Computed values

formula	system	method	remark	result
the reaction Al(CH3)2* + CuI* → Al(CH3)2I* + Cu* on Al/Cu-terminated η2-CuAl(001) (axes b < c < a)	-	r2SCAN+rVV10//rev-vdW-DF2	the same calculation in rev-vdW-DF2 missed its lab check	E_act vs. separately adsorbed reactants 0.83 eV
reaction Ir(MeCp)(cod)* → Ir(cyclo[CCH2CH2CHCHCH2CH2CH])(MeCp)* + H* on Ir(111) precovered with 5.0 O per nm²	1.61 nm² cell, cod: 1,5-cyclooctadiene	r2SCAN+rVV10//rev-vdW-DF2	the same calculation in rev-vdW-DF2 missed its lab check on clean surfaces' barriers	barrier height from the adsorbed reactant to the transition state 0.81 eV